Computed values

| compound | space group | method | formation energy [eV per atom] |
|---|---|---|---|
| Hf₃NbN₄ | R-3m | vdW-DF-cx | -1.97 |